Calculated properties

DFT-PBE predicts that an YbTlSSe(11-20) slab (R3m, #160) (4.2 Å thin film) has a work function of 4.84 eV.
DFT (r2SCAN) gives a Li2Pt(11-20) slab (P6/mmm, #191) (6.3 Å thin film) a work function of 3.71 eV.
PBEsol+D3(BJ) predicts that a 2D sheet of InSbTe3 (R3m, #160) (3L) (remark: doubtful) has a work function of 4.60 eV.
DFT-PBEsol gives an ordered RuGe0.5Si0.5(100) slab (P2_1, #4) (9.5 Å thin film) a work function of 4.67 eV.